Relaxed structures from a DFT study of these cases:
- the reaction Al(HCOO)* + F* + HCOOH(g) → Al(HCOO)2* + HF(g) at a top Al atom (originally bonded to 3 F and 3 O) on fluorinated α-Al2O3(0001), with 10.2 F per nm²
- the reaction Al(HCOO)2* + F* → Al vacancy + AlF(HCOO)2(g) at a top Al atom (originally bonded to 3 F and 3 O) on fluorinated α-Al2O3(0001), with 10.2 F per nm²
- the reaction Al* + 3 F* → Al vacancy + AlF3(g) at a top Al atom (originally bonded to 3 F and 3 O) on fluorinated α-Al2O3(0001), with 10.2 F per nm²
- the reaction Al* + 3 F* + 2 HCOOH(g) → Al vacancy + AlF(HCOO)2(g) + 2 HF(g) at a top Al atom (originally bonded to 3 F and 3 O) on fluorinated α-Al2O3(0001), with 10.2 F per nm²
- a top Al atom (originally bonded to 3 F and 3 O) carrying 1 HCOO (the surface has 1 F fewer) on fluorinated α-Al2O3(0001), with 10.2 F per nm²
- a top Al atom (originally bonded to 3 F and 3 O) carrying 2 HCOO (the surface has 2 F fewer) on fluorinated α-Al2O3(0001), with 10.2 F per nm²

They can include metastable forms and reference structures, such as a clean host or a free molecule. Learned potentials proposed many of the starting structures, and made any amorphous part.

A slab (Al56C2F26H2O74), relaxed in r2SCAN+rVV10 with the first 42 atoms held:
160
Lattice="12.5758 0 0 -6.2879 10.891 0 0 0 30" pbc="T T F"
F 8.126 1.446 6.001
F 3.639 3.002 6.001
F -0.848 4.56 6
F 7.23 6.113 6.001
F 2.74 7.672 6
F -1.755 9.225 6
F 6.331 10.783 6
Al 0.031 0.167 7.603
Al 8.114 1.724 7.604
Al 3.624 3.28 7.603
Al -0.867 4.836 7.604
Al 7.217 6.391 7.604
Al 2.726 7.947 7.604
Al -1.766 9.503 7.603
F 8.436 0.029 8.319
F 3.944 1.584 8.319
F -0.547 3.14 8.318
F 7.538 4.697 8.318
F 3.046 6.253 8.318
F -1.445 7.808 8.318
F 6.639 9.364 8.318
O 11.106 0.622 8.385
O 1.325 1.072 8.357
O 6.614 2.178 8.385
O 9.409 2.628 8.357
O 2.123 3.734 8.385
O 4.918 4.184 8.357
O -2.368 5.29 8.385
O 0.427 5.74 8.357
O 5.716 6.846 8.385
O -4.065 7.295 8.357
O 1.225 8.402 8.385
O 4.02 8.852 8.357
O -3.267 9.957 8.384
O -0.472 10.407 8.357
Al 5.508 1.033 9.221
Al 1.017 2.589 9.221
Al 9.102 4.145 9.221
Al 4.61 5.701 9.221
Al 0.118 7.257 9.221
Al -4.372 8.813 9.221
Al 3.712 10.369 9.221
Al 2.672 0.476 9.539
Al 10.748 2.031 9.539
Al 6.254 3.584 9.547
Al 1.764 5.133 9.548
Al -2.729 6.692 9.54
Al 5.358 8.245 9.538
Al 0.867 9.806 9.538
O 4.301 0.106 10.467
O 6.819 0.52 10.498
O 9.616 0.904 10.475
O -0.204 1.67 10.466
O 2.325 2.082 10.488
O 5.131 2.453 10.474
O 7.882 3.224 10.467
O 10.41 3.64 10.488
O 0.622 4.01 10.481
O 3.387 4.778 10.463
O 5.916 5.2 10.474
O 8.713 5.571 10.472
O -1.11 6.336 10.467
O 1.419 6.747 10.478
O 4.219 7.125 10.465
O 6.984 7.894 10.462
O -3.066 8.307 10.483
O -0.272 8.684 10.469
O 2.497 9.444 10.463
O 5.02 9.865 10.489
O -4.753 10.241 10.468
Al 0.028 0.021 11.276
Al 8.092 1.575 11.309
Al 3.613 3.124 11.317
Al -0.896 4.684 11.313
Al 7.187 6.23 11.301
Al 2.705 7.774 11.284
Al -1.782 9.346 11.282
Al 5.402 1.05 11.843
Al 0.896 2.611 11.835
Al 8.945 4.175 11.825
Al 4.469 5.692 11.826
Al -0.021 7.235 11.814
Al -4.495 8.8 11.809
Al 3.594 10.353 11.795
O 11.183 0.509 12.627
O 3.885 1.676 12.632
O 9.19 2.522 12.634
O 2.194 3.603 12.649
O 4.704 4.057 12.623
O 7.434 4.807 12.647
O 0.196 5.596 12.63
O 5.764 6.744 12.62
O 8.297 7.162 12.631
O 1.271 8.286 12.594
O 3.8 8.707 12.642
O 6.573 9.477 12.637
O -3.198 9.849 12.612
O 8.402 0.146 12.655
O 1.083 0.958 12.656
O 6.713 2.041 12.668
O -0.636 3.219 12.691
O -2.307 5.147 12.662
O 2.953 6.35 12.655
O -1.523 7.913 12.66
O -0.678 10.278 12.697
Al 2.721 0.56 13.503
Al 10.744 2.092 13.459
Al 0.958 9.89 13.493
Al 1.803 5.186 13.648
Al -2.679 6.777 13.616
Al 5.433 8.33 13.562
Al 6.297 3.666 13.659
Al 8.071 1.614 13.946
Al 3.561 3.122 13.926
Al -0.961 4.67 13.931
Al 7.098 6.246 13.891
Al 2.578 7.752 13.862
Al -1.884 9.31 13.878
Al 6.197 10.849 13.874
F 7.011 0.387 14.706
O 2.53 1.928 14.734
F 5.107 2.736 14.719
F 0.578 4.261 14.748
F 8.693 5.701 14.676
O 1.471 6.673 14.738
O 6.784 7.789 14.736
O -3.03 8.247 14.744
O 2.219 9.282 14.706
O 5.055 9.74 14.711
F -2.249 10.801 14.71
O 7.693 3.121 14.79
O 3.193 4.652 14.774
O 5.994 5.152 14.76
O -1.324 6.204 14.776
F 4.145 7.253 14.807
F -0.357 8.822 14.837
O 9.682 1.108 14.857
O 10.501 3.51 14.879
O -4.857 10.554 14.916
O -0.386 1.491 14.965
Al 3.506 10.257 15.292
Al 4.48 5.555 15.512
Al -0.027 7.111 15.507
Al -4.549 8.8 15.468
Al 1.262 1.328 15.67
Al 8.856 4.015 15.74
Al 10.873 2.135 16.125
F 9.389 2.69 16.909
F 8.543 5.041 17
F 4.394 5.813 17.13
F -0.003 7.301 17.135
F -4.61 9.019 17.107
O 3.471 10.026 17.081
O -0.601 3.231 17.191
O 1.274 2.019 17.3
O 11.16 0.817 17.438
C 0.515 2.976 17.677
C 4.266 10.675 17.811
H 0.893 3.605 18.485
H 4.443 10.306 18.824

A slab (Al56C2F26H2O74), relaxed in r2SCAN+rVV10 with the first 42 atoms held:
160
Lattice="12.5758 0 0 -6.2879 10.891 0 0 0 30" pbc="T T F"
F 8.126 1.446 6.001
F 3.639 3.002 6.001
F -0.848 4.56 6
F 7.23 6.113 6.001
F 2.74 7.672 6
F -1.755 9.225 6
F 6.331 10.783 6
Al 0.031 0.167 7.603
Al 8.114 1.724 7.604
Al 3.624 3.28 7.603
Al -0.867 4.836 7.604
Al 7.217 6.391 7.604
Al 2.726 7.947 7.604
Al -1.766 9.503 7.603
F 8.436 0.029 8.319
F 3.944 1.584 8.319
F -0.547 3.14 8.318
F 7.538 4.697 8.318
F 3.046 6.253 8.318
F -1.445 7.808 8.318
F 6.639 9.364 8.318
O 11.106 0.622 8.385
O 1.325 1.072 8.357
O 6.614 2.178 8.385
O 9.409 2.628 8.357
O 2.123 3.734 8.385
O 4.918 4.184 8.357
O -2.368 5.29 8.385
O 0.427 5.74 8.357
O 5.716 6.846 8.385
O -4.065 7.295 8.357
O 1.225 8.402 8.385
O 4.02 8.852 8.357
O -3.267 9.957 8.384
O -0.472 10.407 8.357
Al 5.508 1.033 9.221
Al 1.017 2.589 9.221
Al 9.102 4.145 9.221
Al 4.61 5.701 9.221
Al 0.118 7.257 9.221
Al -4.372 8.813 9.221
Al 3.712 10.369 9.221
Al 2.673 0.478 9.54
Al 10.749 2.033 9.535
Al 6.248 3.582 9.549
Al -2.727 6.692 9.539
Al 5.359 8.245 9.537
Al 0.868 9.807 9.539
Al 1.765 5.132 9.552
O 4.301 0.105 10.472
O 6.818 0.518 10.491
O 9.613 0.903 10.47
O -0.205 1.672 10.462
O 2.324 2.084 10.492
O 5.123 2.45 10.48
O 7.877 3.227 10.458
O 10.412 3.643 10.484
O 0.624 4.011 10.483
O 3.382 4.778 10.47
O 5.912 5.197 10.472
O 8.713 5.571 10.47
O -1.106 6.339 10.467
O 1.42 6.753 10.489
O 4.219 7.126 10.467
O 6.987 7.892 10.458
O -3.061 8.306 10.481
O -0.264 8.685 10.476
O 2.497 9.439 10.468
O 5.019 9.862 10.482
O -4.749 10.24 10.461
Al 0.031 0.016 11.263
Al 8.084 1.576 11.29
Al 3.608 3.122 11.34
Al -0.893 4.688 11.313
Al 7.185 6.229 11.296
Al 2.713 7.773 11.298
Al -1.778 9.345 11.284
Al 0.898 2.608 11.836
Al 8.941 4.181 11.818
Al 4.464 5.685 11.828
Al -0.006 7.242 11.822
Al -4.483 8.797 11.804
Al 3.589 10.354 11.788
Al 5.382 1.047 11.851
O 8.393 0.14 12.649
O 11.186 0.497 12.609
O 1.081 0.953 12.644
O 9.184 2.527 12.606
O 4.692 4.054 12.629
O 7.427 4.805 12.641
O 0.2 5.603 12.636
O 5.766 6.738 12.61
O 8.303 7.156 12.625
O 1.285 8.302 12.637
O 6.582 9.472 12.614
O -3.191 9.846 12.613
O 3.866 1.666 12.66
O 6.698 2.042 12.656
O -0.637 3.227 12.684
O 2.183 3.598 12.67
O -2.309 5.145 12.663
O 2.957 6.359 12.668
O -1.51 7.913 12.656
O 3.804 8.714 12.653
O -0.67 10.28 12.705
Al 10.747 2.087 13.415
Al 5.456 8.324 13.532
Al 0.966 9.9 13.526
Al 2.697 0.539 13.554
Al -2.673 6.776 13.609
Al 6.268 3.666 13.652
Al 1.803 5.194 13.66
Al 6.235 10.858 13.848
Al 8.049 1.63 13.906
Al -0.968 4.666 13.936
Al 7.101 6.231 13.884
Al 2.603 7.772 13.894
Al -1.871 9.313 13.869
Al 3.511 3.085 13.973
F 7.018 0.397 14.71
O 9.656 1.134 14.749
F 5.086 2.732 14.73
F 8.686 5.695 14.686
O 6.792 7.778 14.713
O -3.004 8.236 14.728
O 5.102 9.721 14.693
F -2.233 10.787 14.727
O 2.474 1.885 14.781
O 7.673 3.126 14.765
F 0.563 4.281 14.765
O 3.182 4.645 14.787
O 5.987 5.148 14.758
O -1.322 6.205 14.774
O 1.485 6.691 14.756
F 4.158 7.251 14.812
F -0.324 8.832 14.834
O 2.295 9.319 14.794
O -0.417 1.487 14.925
O 10.491 3.511 14.892
O -4.834 10.525 14.882
Al 3.604 10.344 15.257
Al -4.527 8.776 15.436
Al 4.475 5.548 15.513
Al -0.028 7.111 15.505
Al 8.844 3.993 15.729
Al 1.193 1.306 15.797
Al 10.78 2.058 16.055
F 9.284 2.562 16.838
O 10.674 0.198 16.859
F 8.624 4.991 17.027
O 1.363 2.588 17.091
F 4.412 5.866 17.124
F -0.015 7.299 17.135
F -4.566 8.812 17.087
O 0.306 0.236 17.207
C 5.506 10.582 17.339
O -0.829 2.892 17.366
C 0.377 3.148 17.628
H 5.423 9.638 17.888
H 0.574 3.912 18.384
